Computed values

r2SCAN+rVV10 run on rhombohedral WTeO₆ [R3̄, no. 148] finished: formation enthalpy = -1.65 eV per atom
DFT (r2SCAN) run on hexagonal Hf₃InB₄ [P6̄m2, no. 187] finished: formation enthalpy = -0.88 eV per atom
DFT (r2SCAN) run on orthorhombic Sc₄VMo₇B₈C₄ [Amm2, no. 38] finished: formation enthalpy = -0.65 eV per atom
DFT (r2SCAN) run on tetragonal YZr₈Al₃ [P4/mmm, no. 123] finished: formation enthalpy = -0.26 eV per atom
DFT (r2SCAN) run on cubic Ta₆Pt₈Be₁₅ [Fm3̄m, no. 225] finished: formation enthalpy = -0.65 eV per atom
DFT (r2SCAN) run on orthorhombic CaPbO₃ finished: formation enthalpy = -1.95 eV per atom
DFT (r2SCAN) run on alpha-Al2O3 [R-3c] finished: formation enthalpy = -3.31 eV per atom [experiment: formation enthalpy = -1669.8 kJ/mol (α, 298 K)]
DFT (r2SCAN) run on trigonal CuAl₂SiBS₇ [P3₁, no. 144] finished: formation enthalpy = -0.79 eV per atom